Simulation summary

When the reaction Ru(CH3)Cp(CO)2* → Ru(CH3)Cp(CO)* + CO* on Ru(0001) precovered with 10.1 O per nm² (1.59 nm² surface supercell) is calculated with rev-vdW-DF2, the length of the breaking Ru-C bond in the transition state is 2.64 Å, the TS imaginary mode frequency with a frozen slab (absolute value) is 164 1/cm, the q_ads(TS), net Bader charge is -0.17 e and the ZPE difference between transition state and initial state is -0.03 eV.